Computed values

Calculations on a Zr-for-Ca substitution (ZrCa) in CaMgNi₂In₄ [Amm2] (1/4 substitution) with r²SCAN yield a substitutional energy of 0.4 eV.
Calculations on As substituting for Te in Mg2CdHgTe4 [I-4] (1 in 16) with GGA-PBEsol yield a substitutional energy of 1.6 eV.